fcc Pt / r2SCAN meta-GGA / density of states within about 0.2 eV of the Fermi energy: 1.753 states/eV per atom / Fermi velocity averaged over the Fermi surface: 4.270 10⁵ m/s
tetragonal SrPd2As2 in I4/mmm / TPSS / density of states within about 0.2 eV of the Fermi energy: 0.389 states/eV per atom
tetragonal TiTaWC3 in I4mm / RPBE / density of states within about 0.2 eV of the Fermi energy: 0.305 states/eV per atom
tetragonal RuCuTi2 in P4/mmm, using the RuCuAl2 cell parameters / r2SCAN meta-GGA / density of states within about 0.2 eV of the Fermi energy: 0.825 states/eV per atom / Fermi velocity averaged over the Fermi surface: 2.992 10⁵ m/s / polarization-averaged intraband plasma energy: 4.469 eV / ab-plane unscreened plasma frequency: 4.153 eV / bare c-axis plasma frequency ω_p,c: 5.042 eV / ρ_0λ averaged over transport directions: 9.025 10⁻¹⁶ Ω m²
cubic NbRh3 in Pm-3m, using the HfRh3 cell parameters / DFT (PBEsol) / density of states within about 0.2 eV of the Fermi energy: 0.589 states/eV per atom / Fermi velocity averaged over the Fermi surface: 5.078 10⁵ m/s / polarization-averaged intraband plasma energy: 5.505 eV / ρ_0λ averaged over transport directions: 9.586 10⁻¹⁶ Ω m²
beta-Sn in I41/amd, at a pressure of 4.5 GPa / DFT (PBEsol) / density of states within about 0.2 eV of the Fermi energy: 0.432 states/eV per atom / Fermi velocity averaged over the Fermi surface: 13.47 10⁵ m/s
trigonal PdAgSn2 in P-3m1, using the PdNiSn2 cell parameters / r2SCAN meta-GGA / density of states within about 0.2 eV of the Fermi energy: 0.283 states/eV per atom / Fermi velocity averaged over the Fermi surface: 11.62 10⁵ m/s / polarization-averaged intraband plasma energy: 7.816 eV / ab-plane unscreened plasma frequency: 8.326 eV / bare c-axis plasma frequency ω_p,c: 6.681 eV / ρ_0λ averaged over transport directions: 10.22 10⁻¹⁶ Ω m²
tetragonal TiTa2Al in P4/mmm / DFT (PBEsol) / density of states within about 0.2 eV of the Fermi energy: 1.073 states/eV per atom / Fermi velocity averaged over the Fermi surface: 2.922 10⁵ m/s / polarization-averaged intraband plasma energy: 4.577 eV / ab-plane unscreened plasma frequency: 4.310 eV / bare c-axis plasma frequency ω_p,c: 5.069 eV / ρ_0λ averaged over transport directions: 8.301 10⁻¹⁶ Ω m²
B2 CaCd in Pm-3m / RPBE / density of states within about 0.2 eV of the Fermi energy: 0.708 states/eV per atom / Fermi velocity averaged over the Fermi surface: 6.839 10⁵ m/s / polarization-averaged intraband plasma energy: 6.025 eV / ρ_0λ averaged over transport directions: 11.06 10⁻¹⁶ Ω m²
NiAs-type IrSn in P63/mmc, +1.6% biaxial strain in the (0001) plane, other dimensions held / DFT (PBE) / density of states within about 0.2 eV of the Fermi energy: 0.447 states/eV per atom / Fermi velocity averaged over the Fermi surface: 7.077 10⁵ m/s / energy difference ΔE with respect to the unstrained lattice: 9.685 meV/atom / mean biaxial stress (tension positive): 4.805 GPa
B1 ScSb, -0.5% isotropic strain within the (110) plane / DFT (PBE) / density of states within about 0.2 eV of the Fermi energy: 0.181 states/eV per atom / Fermi velocity averaged over the Fermi surface: 6.635 10⁵ m/s / energy difference ΔE with respect to the unstrained lattice: 0.603 meV/atom / mean biaxial stress (tension positive): -0.624 GPa
tetragonal ordered W0.75Mo0.25 in P4/mmm / DFT (PBEsol) / density of states within about 0.2 eV of the Fermi energy: 0.526 states/eV per atom / Voigt–Reuss–Hill shear modulus: 148.9 GPa / Young's modulus E in the Hill approximation: 385.5 GPa / c11: 506.8 GPa / c12: 230.1 GPa / c13: 201.5 GPa
hexagonal close-packed Y, at a pressure of 4 GPa / DFT-LDA / density of states within about 0.2 eV of the Fermi energy: 1.761 states/eV per atom / Fermi velocity averaged over the Fermi surface: 2.746 10⁵ m/s
tetragonal Li2PdH2 in I4/mmm / r2SCAN meta-GGA / density of states within about 0.2 eV of the Fermi energy: 0.077 states/eV per atom
CaGaO in P4/nmm, on the lattice of CaGaN / DFT (PBEsol) / density of states within about 0.2 eV of the Fermi energy: 0.268 states/eV per atom / polarization-averaged intraband plasma energy: 6.867 eV / ab-plane unscreened plasma frequency: 8.094 eV / bare c-axis plasma frequency ω_p,c: 3.226 eV / ρ_0λ averaged over transport directions: 12.13 10⁻¹⁶ Ω m² / bulk resistivity × MFP, basal plane: 9.409 10⁻¹⁶ Ω m²
hcp Cd in P63/mmc / WC / density of states within about 0.2 eV of the Fermi energy: 0.221 states/eV per atom / Fermi velocity averaged over the Fermi surface: 14.15 10⁵ m/s
rhombohedral SnB3 in R-3m / r2SCAN meta-GGA / density of states within about 0.2 eV of the Fermi energy: 0.225 states/eV per atom
tetragonal NbRuNiSi2 in I-4m2, using the ZrRuNiSi2 cell parameters / DFT-LDA / density of states within about 0.2 eV of the Fermi energy: 0.558 states/eV per atom
AgAl in I41/amd / DFT (PBEsol) / density of states within about 0.2 eV of the Fermi energy: 0.352 states/eV per atom / Fermi velocity averaged over the Fermi surface: 10.08 10⁵ m/s / Voigt–Reuss–Hill shear modulus: 13.79 GPa / Young's modulus E in the Hill approximation: 39.61 GPa / c11: 135.1 GPa / c12: 94.45 GPa
rhombohedral Li3Ga2 in R-3m, [0001]–[11-20] shear strain: +3.6% / DFT (PBEsol) / density of states within about 0.2 eV of the Fermi energy: 0.183 states/eV per atom / polarization-averaged intraband plasma energy: 5.655 eV / ρ_0λ averaged over transport directions: 15.21 10⁻¹⁶ Ω m² / energy difference ΔE with respect to the unstrained lattice: 1.666 meV/atom / stress in shear: 1.039 GPa
hexagonal TiC2 in P6/mmm / DFT (PBEsol) / density of states within about 0.2 eV of the Fermi energy: 0.338 states/eV per atom / Fermi velocity averaged over the Fermi surface: 5.017 10⁵ m/s
InTe in Fm-3m, at 1.5 GPa / DFT (PBEsol) / density of states within about 0.2 eV of the Fermi energy: 0.450 states/eV per atom / Fermi velocity averaged over the Fermi surface: 10.30 10⁵ m/s
Y2C in R-3m, -1.5% uniaxial strain along [0001] / r2SCAN meta-GGA / density of states within about 0.2 eV of the Fermi energy: 0.767 states/eV per atom / Fermi velocity averaged over the Fermi surface: 2.206 10⁵ m/s / polarization-averaged intraband plasma energy: 2.189 eV / ab-plane unscreened plasma frequency: 2.497 eV / bare c-axis plasma frequency ω_p,c: 1.383 eV / ρ_0λ averaged over transport directions: 22.46 10⁻¹⁶ Ω m²
hexagonal VSe in P63/mmc, using the VP cell parameters / DFT-LDA / density of states within about 0.2 eV of the Fermi energy: 0.672 states/eV per atom / Fermi velocity averaged over the Fermi surface: 3.985 10⁵ m/s